Computed values

LDA run on MgAuGa (P-62m), -1% biaxial strain in the (11-20) plane finished: computed bandgap energy = 0.00 eV
r²SCAN run on AlTi2Hf2N3 (#194), (0001) biaxial strain, ε = +2% finished: computed bandgap energy = 0.00 eV
SCAN run on LaB6 (Pm-3m), -1.5% uniaxial strain along [001] finished: computed bandgap energy = 0.00 eV
HSE06@PBE run on WHfO5 (#31) finished: computed bandgap energy = 2.46 eV
HSE06@PBE run on ZrSnSr2O6 (#25) finished: computed bandgap energy = 4.36 eV
LAK run on HfZr2Pb3O9 (#38) finished: computed bandgap energy = 3.26 eV
PBEsol run on Mn2P2S3Te3, sheet finished: computed bandgap energy = 0.00 eV
PBE run on forsterite (magnesium orthosilicate) (#62), external pressure of 5 GPa finished: computed bandgap energy = 4.91 eV [measured: Mg2SiO4 (forsterite, Pnma) at ambient pressure: optical gap 7.5 eV (single crystal, onset of absorption, possibly excitonic, band gap may be higher, optical transmission)]
SCAN run on Hf2N (dihafnium nitride) (#136) finished: computed bandgap energy = 0.00 eV
HSE06@PBE run on AlGa2PAs2 (#44), uniaxially strained by +2.4% along [001], zero transverse strain finished: computed bandgap energy = 1.58 eV
PBEsol run on L10 iron platinum (#123), external pressure of 10 GPa finished: computed bandgap energy = 0.00 eV
r²SCAN run on Hf2CaO5 (#63), (001) biaxial strain, ε = +1.5% finished: computed bandgap energy = 5.19 eV